DFT results

r²SCAN run on HfNbNiSi2 [C2/m], (010) surface, 7.6 Å film finished: avg. NN distance rNN = 2.406 Å, film thickness measured between the outermost atomic centers = 6.080 Å, smallest interatomic separation = 2.196 Å
r²SCAN run on Ta2Ir2AlSb(110) slab [I-42d], 6.4 Å thick layer finished: avg. NN distance rNN = 2.559 Å, film thickness measured between the outermost atomic centers = 4.858 Å, smallest interatomic separation = 2.504 Å
r²SCAN run on BaPdInSn2(100) slab [I4mm], 9.7 Å thick layer finished: avg. NN distance rNN = 2.859 Å, film thickness measured between the outermost atomic centers = 7.586 Å, smallest interatomic separation = 2.603 Å
HSE06+D3 run on Bi2Se2Te [R3m], 2D form, 2-layer-thick film finished: avg. NN distance rNN = 2.961 Å, out-of-plane distance between the outermost atoms = 17.13 Å, average spacing between neighboring layers = 10.06 Å